Computed values

TiAuZnGa [Pmmm]; PBEsol; density of states within about 0.2 eV of the Fermi level 0.544 states/eV per atom; mean Fermi velocity 4.571 10⁵ m/s; shear modulus (Hill average) 57.71 GPa; Young's modulus (Hill average) 151.5 GPa; Drude plasma energy (mean over directions) 4.709 eV; resistivity times mean free path, ρλ (mean over directions) 11.62 10⁻¹⁶ Ω m²
CaLa3 [P-6m2], on the lattice of CaY3; AM05 (remark: doubtful); mean Fermi velocity 2.006 10⁵ m/s
K4H2O2BrCl [Pm]; PBEsol+D3(BJ); energy of formation -1.70 eV/atom
Pb3HgSe3Te [R3m]; MACE-MPA-0 (machine-learned potential); lowest optical phonon at the zone centre (negative if imaginary) 21.52 cm⁻¹